First-principles data

With DFT (PBEsol), we obtain for ZnZr2N in R-3m, No. 166 a bulk modulus B of 136 GPa.
With DFT (PBEsol), we obtain for CaPt3P in P4mm, No. 99 a calculated electronic band gap of 0.00 eV. In experiments on CaPt3P (antiperovskite-based tetragonal, P4/nmm), the band gap is 0 eV (a metal, no gap).